formula & symmetry & method & R(450 nm) [%] & R(550 nm) [%] & R(633 nm) [%] & R(650 nm) [%] \\
\hline
Mn$_{2}$RhSi & F$\bar{4}$3m & DFT-r2SCAN & 48 & 52 & 49 & 49 \\
PtGaO$_{4}$ & I4$_{1}$md & DFT-r2SCAN & 21 & 16 & 13 & 13 \\
Ti$_{2}$Rh$_{9}$Cu & P4/mmm & DFT-r2SCAN & 67 & 67 & 70 & 71 \\
Co7Ni2 & P-31m & DFT-r2SCAN & 59 & 61 & 67 & 68 \\
B$_{4}$Rh$_{4}$Tb & P4$_{2}$/nmc & DFT-r2SCAN & 53 & 51 & 53 & 55 \\
LaCu$_{2}$P$_{2}$ & P$\bar{3}$m1 & DFT-r2SCAN & 37 & 34 & 32 & 32 \\
In$_{2}$MoTeO$_{8}$ & Cmmm & DFT-r2SCAN & 14 & 21 & 31 & 32 \\
Ta$_{2}$WMn & Pmma & DFT-r2SCAN & 57 & 57 & 55 & 55 \\
CaCo2AsP & I4mm & DFT-r2SCAN & 36 & 46 & 50 & 50 \\
ordered YGa$_{1.5}$Al$_{1.5}$ & Pmmm & DFT-r2SCAN & 70 & 69 & 66 & 65 \\
Y2MgBi & P4/mmm & r2SCAN+rVV10 & 53 & 51 & 50 & 51 \\
MgNi$_{2}$Ga$_{2}$ & P4/mbm & DFT-r2SCAN & 45 & 55 & 62 & 61 \\